FePt2Ni (P4/mmm) (-1.5% uniaxial strain along [001]) was studied in HSE06 hybrid DFT, where its N(E) within ~0.2 eV of EF equals 0.252 states/eV per atom, its spin polarization near the Fermi level equals -40.85 %, its highest spin magnetic moment among all atomic sites equals 3.751 μ_B, its strain energy equals 2.059 meV atom⁻¹ and its uniaxial stress σ (positive in tension) equals -3.130 GPa.
Within HSE06 hybrid DFT, cubic Mg1 Sn1 (Pm-3m, no. 221) is found to have a N(E) within ~0.2 eV of EF of 0.399 states/eV per atom.